ordered Sn0.5Ge0.25Si0.25 (10-10) (P-3m1), 11.0-Å-thick slab passivated with hydrogen by HSE06 hybrid DFT => calculated E_g 0.00 eV
Mg2MnCl6, O substituting for Cl (next to 1 Mg and 2 Mn) in a sheet, 1 in 18 by DFT (PBEsol) => valence band maximum below the vacuum level 5.90 eV
Hf1 Mo1 Zn1 Zr1 (P4mm), neutral Zr-on-Zn antisite defect, supercell size: 32 atoms, reference: pure elements by r2SCAN meta-GGA => energy of formation 1.39 eV
Ni7Cu2 (P-31m), (11-20) surface, 6.4 Å film by HSE06 hybrid DFT => calculated E_g 0.00 eV
Al2 In4 N1 P5 (Pm), Al-site Cd (site 2 of 2), substituted fraction x = 1/4 by DFT (PBEsol) => calculated HOMO-LUMO gap 0.000 eV
Ba1 Cr1 S2 (P4/nmm), Cr-site Fe, substituted fraction x = 1/8 by r2SCAN meta-GGA => lattice constant a 4.605 Å, lattice parameter c 9.133 Å, mean dopant-site bond length (CN = 5) 2.412 Å, ΔV_atom/V_atom -0.260 %
Cr1 Fe4 Rh1 (F-43m), neutral Rh-site vacancy, periodic cell with 24 atoms by r2SCAN meta-GGA (remark: doubtful) => total spin magnetic moment of the cell 59.8 Bohr magnetons
KMnSbI6 (P312), (11-20) surface, 15.1 Å film by DFT-LDA => valence band maximum below the vacuum level 6.06 eV